SnSi<sub>2</sub>GeO<sub>8</sub> [P1] by vdW-DF-C09 => electron band mass 0.62 m₀
InGaPSb [Pm], biaxially strained by +1.5% in the (001) plane by SevenNet-0 (machine-learned potential) => E<sub>strained</sub> − E<sub>unstrained</sub> 2.701 meV/atom, mean in-plane stress σ<sub>∥</sub> (positive = tensile) 1.007 GPa
BaSrPb<sub>2</sub>O<sub>6</sub> [Cmmm] by SevenNet-0 (machine-learned potential) => cell volume per atom 16 A^3/atom
TiSi<sub>4</sub>C<sub>5</sub> [I-4m2] by DFT (PBE) (remark: doubtful) => ε<sub>s</sub> 14